Computed values

When the (100) face of NiPt2 (I4/mmm, #139) (d_slab = 5.4 Å) is calculated with N12 (remark: doubtful: it includes the strain energy of another functional's geometry), the surface formation energy is 2.1 J/m². We ran GGA-PBEsol on the (10-10) face of Co4WTa (P63mc, #186) (d_slab = 4.0 Å) and found that its WF is 4.3 eV. We ran GGA-PBEsol on a bromine dopant on an oxygen site (5-fold site) in lanthanum ferrite (Pnma, #62) (1 of 24 replaced) and found that its DOS within ~0.4 eV of EF is 0.513 states/eV per atom, its spin polarization around the Fermi energy is -68.64 % and its maximum site-projected spin moment is 3.269 Bohr magnetons. We ran r²SCAN+rVV10 on the (100) face of NiSrGe3 (I4mm, #107) (d_slab = 8.7 Å) and found that its surface formation energy is 1.0 J/m². When a lead dopant on an indium site (site 2 of 2) in GaIn2P3 (R3, #146) (1 of 16 replaced) is calculated with r²SCAN+rVV10, the calculated max. energy gap near EF is 0.878 eV and the calculated energy separation between the highest filled and lowest empty states is 0.000 eV. We ran r²SCAN+SOC on the (001) face of Ga2Zn3Ag2 (C2/m, #12) (d_slab = 6.5 Å) and found that its DOS within ~0.2 eV of EF is 0.303 states/eV per atom. We ran PBEsol+DMFT on a nickel dopant on a palladium site in PdTi6Sb (Pm-3, #200) (1 of 4 replaced) and found that its highest long-lived on-site d-electron moment in the paramagnetic (PM) phase is 0.181 Bohr magnetons and its max. instantaneous d moment is 1.679 Bohr magnetons. When neutral nitrogen in an interstitial position in Nb2Y2C3 (P-1, #2) (35 atoms/cell) is calculated with r²SCAN, the DOS within ~0.4 eV of EF is 0.389 states/eV per atom. We ran HSE on the (110) face of AlAu4Y5 (P4/mmm, #123) (d_slab = 5.0 Å) (remark: doubtful) and found that its DOS within ~0.2 eV of EF is 0.843 states/eV per atom. We ran r²SCAN+SOC on an antimony dopant on a niobium site in a sheet of Nb2HfSe6 (1 of 6 replaced) and found that its WF is 5.3 eV. When Zn4SSe3 (I-42m, #121) is calculated with r²SCAN, the cell parameter a is 5.597 Å and the lattice constant c is 11.18 Å. When the (001) face of thallium metaphosphate (P21/c, #14) (d_slab = 18.1 Å) is calculated with HSE12s, the calculated band gap is 5.2 eV.